DFT results

At the DFT-r2SCAN level, orthorhombic CaMgPdGa2 [Imm2] shows a DOS at the Fermi level of 0.54 per eV per atom. At the DFT-r2SCAN level, tetragonal BaNiGe3 [I4mm] shows a DOS at the Fermi level of 0.35 per eV per atom. According to r²SCAN+U+rVV10, trigonal Rb3NaMn2Br9 [P-3m1] has a DOS at the Fermi level of 0.13 per eV per atom. According to r²SCAN+U, orthorhombic Ca8Mn6Ti2O23 [Pmm2] has a DOS at the Fermi level of 0.035 per eV per atom. At the DFT-r2SCAN level, monoclinic Hf2RhGe2 [C2/m] shows a DOS at the Fermi level of 0.36 per eV per atom. At the DFT-r2SCAN level, orthorhombic Zr6MnIr5 [Cmmm] shows a DOS at the Fermi level of 0.74 per eV per atom. According to r²SCAN+rVV10, orthorhombic Y3AlC3 [Pmma] has a DOS at the Fermi level of 0.29 per eV per atom. At the DFT-r2SCAN level, orthorhombic NbNi3Pd2 [Cmmm] shows a DOS at the Fermi level of 0.60 per eV per atom. According to DFT-r2SCAN, Cr2MnAuN [Pmm2] has a DOS at the Fermi level of 0.26 per eV per atom. According to DFT-r2SCAN, Zr2Rh5Si3 [Cmc21] has a DOS at the Fermi level of 0.46 per eV per atom. At the DFT-r2SCAN level, tetragonal Ag5Ga3 [P-4m2] shows a DOS at the Fermi level of 0.29 per eV per atom. At the DFT-r2SCAN level, La12Ni5Zn [Immm] shows a DOS at the Fermi level of 0.85 per eV per atom. According to DFT-r2SCAN, Y3Ni2Ir7 [R-3m] has a DOS at the Fermi level of 0.84 per eV per atom. At the DFT-r2SCAN level, cubic YRh2Ga [Fm-3m] shows a DOS at the Fermi level of 0.16 per eV per atom. According to DFT-r2SCAN, tetragonal SrZrPt2 [P4/mmm] has a DOS at the Fermi level of 0.51 per eV per atom. At the DFT-r2SCAN level, orthorhombic ZrRuB4 [Pbam] shows a DOS at the Fermi level of 0.24 per eV per atom. At the DFT-r2SCAN level, monoclinic La5Co2 [C2/c] shows a DOS at the Fermi level of 0.80 per eV per atom. According to DFT-r2SCAN, tetragonal LaAu2Al2 [P4/nmm] has a DOS at the Fermi level of 0.54 per eV per atom. According to DFT-r2SCAN, monoclinic Y2Ni2Si2C [C2/m] has a DOS at the Fermi level of 0.60 per eV per atom. According to DFT-r2SCAN, Pd6Au5As [Immm] has a DOS at the Fermi level of 0.28 per eV per atom. At the DFT-r2SCAN level, tetragonal CaAu3Sn [P4/nmm] shows a DOS at the Fermi level of 0.43 per eV per atom. According to DFT-r2SCAN, monoclinic SrNiGe [C2/m] has a DOS at the Fermi level of 0.54 per eV per atom. According to DFT-r2SCAN, orthorhombic YPdAl3 [Pnma] has a DOS at the Fermi level of 0.36 per eV per atom. At the DFT-r2SCAN level, Sc2NbAlB8 [P6/mmm] shows a DOS at the Fermi level of 0.18 per eV per atom.